At the rev-vdW-DF2//r2SCAN+rVV10 level, the reaction Co(C5H5)* + H2 → CoH* + CpH on cobaltocene-exposed amorphous HfO2 (6.7 OH·nm⁻²) carrying O-Co(C5H5)* from reaction with O-H*, with CpH released (slab cell with a surface area of 1.19 nm²) (remark: not checked against measurements; a spin crossing wasn't calculated; its electronic state is in doubt; one patch of a glass that a learned potential made; the precursor's own reaction is doubtful; the reference surface relaxed to a lower form) shows a transition-state level, with the zero of energy at the separated reactants of 1.18 eV.
At the optB88-vdW//r2SCAN+rVV10 level, the reaction Ru(tmm)(CO)3 → Ru(tmm)(CO)2* + CO* (Ru(tmm)(CO)3 = tricarbonyl(trimethylenemethane)ruthenium) at a full inhibitor layer of 1,2-ethanedithiol (bound by ethanedithiol → C2H5S2* + ½ H2; 3.4 per nm²) on bare TiN(100) (1.78 nm² cell) (remark: not checked against measurements; an unconfirmed saddle; the reference layer relaxed to a lower form) shows a transition-state level, with the zero of energy at the separated reactants of 1.12 eV and an increase in TS energy caused by the inhibitor, relative to the uninhibited surface, each at its best site of 1.70 eV.
According to rev-vdW-DF2//r2SCAN+rVV10, the reaction O-[C3H9Si]* + Ta(NtBu)(NMe2)3 → O-Ta(NtBu)(NMe2)2* + [C3H9Si]NMe2 (Ta(NtBu)(NMe2)3 = (tert-butylimido)tris(dimethylamido)tantalum) at a full inhibitor layer of (dimethylamino)trimethylsilane (bound by SiMe3(NMe2) + H* → SiC3H9* + C2H7N; 2.8 per nm²) on amorphous SiO2 film surface with an areal OH density of 4.1/nm² (slab cell with a surface area of 1.45 nm²) (remark: not checked against measurements; from a constrained structure, not a true saddle; one patch of a glass that a learned potential made; the slab has a lower form) has a transition-state level, with the zero of energy at the separated reactants of 2.08 eV and an Ea from the adsorbed state of 2.68 eV.
At the optB88-vdW//r2SCAN+rVV10 level, the reaction HfCl4 → HfCl3* + Cl* at a full inhibitor layer of CF3C2H4SH (bound by CF3C2H4SH → C3H4SF3* + ½ H2; 5.7 per nm²) on clean Ru(0001) (slab cell with a surface area of 1.57 nm²) (remark: not checked against measurements; an inhibitor lifts off the surface, over an unknown barrier; includes a rearrangement of the surface; the inhibitors move aside, over an unknown barrier; the top may be a constrained point on the way into the layer) shows a transition-state level, with the zero of energy at the separated reactants of 2.78 eV and an increase in TS energy caused by the inhibitor, relative to the uninhibited surface, each at its best site of 5.02 eV.
At the rev-vdW-DF2//r2SCAN+rVV10 level, the reaction Ru(PhEt)(Et-chd) → Ru(PhEt)* + Et-chd* (Ru(PhEt)(Et-chd) = (1-ethyl-1,4-cyclohexadiene)(ethylbenzene)ruthenium) at a full inhibitor layer of acetylacetone (enol) (bound by Hacac → C5H7O2* + ½ H2; 2.7 per nm²), less one molecule per cell, on clean Cu(111) (slab cell with a surface area of 1.48 nm²) (remark: not checked against measurements; from a constrained structure, not a true saddle; the inhibitors move aside, over an unknown barrier; the top may be a constrained point on the way into the layer) shows a transition-state level, with the zero of energy at the separated reactants of 0.46 eV and an increase in TS energy caused by the inhibitor, relative to the uninhibited surface, each at its best site of 0.25 eV.
According to rev-vdW-DF2//r2SCAN+rVV10, the reaction [C4H9S]* + TaCl5 → Cl* + [C4H9S]TaCl4 at a full inhibitor layer of butanethiol (bound by BuSH → C4H9S* + ½ H2; 6.1 per nm²) on clean W(110) (slab cell with a surface area of 1.48 nm²) (remark: not checked against measurements; from a constrained structure, not a true saddle) has a transition-state level, with the zero of energy at the separated reactants of 3.00 eV and an Ea from the adsorbed state of 3.61 eV.
At the r2SCAN+rVV10 level, the reaction MoF6 → MoF4* + F* + F* at a full inhibitor layer of butylphosphonic acid (bound by BuPO3H2 → PC4H10O3* + ½ H2; 5.9 per nm²) on clean Mo(110) (slab cell with a surface area of 1.54 nm²) (remark: not checked against measurements; a higher saddle may lie on the way; an inhibitor lifts off the surface, over an unknown barrier; from a constrained structure, not a true saddle; includes a rearrangement of the surface; the inhibitors move aside, over an unknown barrier; the top may be a constrained point on the way into the layer) shows a transition-state level, with the zero of energy at the separated reactants of 1.02 eV.